amorphous multicomponent oxide with In, Ga and Zn cations in a mole ratio of 5:1:6, Zn atom (bonded to 4 O; 2.78 Å from the defect) at an O vacancy (charge +2; the missing O was bonded to 1 In, 1 Ga and 2 Zn; nearest metals Zn at 2.0 Å, Ga at 2.1 Å, In at 2.3 Å, Zn at 2.8 Å and Zn at 3.0 Å) by HSE06 on r²SCAN geometries (remark: such values missed their lab check; a learned potential made the glass) → C_Q(⁶⁷Zn) 22.5 MHz
amorphous multicomponent oxide with In, Ga and Zn cations in a mole ratio of 1:3:2, O atom (bonded to 2 In and 1 Ga at 1.86 to 2.20 Å), no defects, quench #5 by DFT-r2SCAN (remark: such values missed their lab check; a learned potential made the glass) → NQCC C_Q for ¹⁷O -4.07 MHz, electric-field-gradient (EFG) asymmetry η 0.39
the bcc Mo(110) / 4 atomic planes of rock-salt HfN(001) / bcc Mo(110) junction, listed from the bottom up, matched at 7:5:7 surface cells, strained by up to 1.7%, each crystal's close-packed rows turned from the last one's by 9° then 9° by DFT-r2SCAN (remark: an idealized interface) → interlayer gap between the lower Mo and the HfN 2.61 Å, nearest-neighbor Mo-N distance (shortest) across the lower HfN/Mo interface 2.35 Å, nearest-neighbor Mo-Hf distance (shortest) across the lower HfN/Mo interface 2.64 Å
amorphous Al2O3 with 7.2×10¹⁴ OH/cm², reaction O-H* + CoCp2 → O-Co(C5H5)* + CpH (CoCp2 = bis(cyclopentadienyl)cobalt), 1.11 nm² supercell by r²SCAN+rVV10 (remark: this method missed its lab check on barriers; a spin crossing wasn't calculated; one patch of a glass that a learned potential made; the slab has a lower form) → activation barrier from the adsorbed state 1.23 eV, apparent barrier (transition state vs. separated reactants) 0.36 eV
gaseous SiF3(O2CH), name: trifluoro(formato)silane by ωB97M-V//ωB97X-D3(BJ) → energy of the relaxed cation relative to the cation at the neutral geometry -0.65 eV
amorphous multicomponent oxide with In, Ga and Zn cations in a mole ratio of 2:1:2, Ga atom (bonded to 4 O at 1.82 to 1.88 Å) (the lower in coupling of 2 such), no defects, quench #1 by HSE06 on r²SCAN geometries (remark: such values missed their lab check; a learned potential made the glass) → C_Q(⁷¹Ga) -18.2 MHz
the reaction Ru(hfac)2* + O* → Ru(CF3C(O)CC(CF3)O)(hfac)* + OH* on Ru(0001), hfac: hexafluoroacetylacetonate by RPBE//rev-vdW-DF2 (remark: this method puts whole depositions too far uphill) → reaction energy with each species adsorbed separately 0.49 eV
Cl-passivated Ge(110), reaction P(SiH3)3(g) + Cl* → P(SiH3)2* + SiH3Cl(g) (exchange with a surface group; the two bonds swap partners) at a surface Ge atom, 1.36 nm² surface cell by r²SCAN+rVV10 (remark: includes the strain of a crowded layer) → P-Ge internuclear distance across the new bond in the optimized product structure 2.38 Å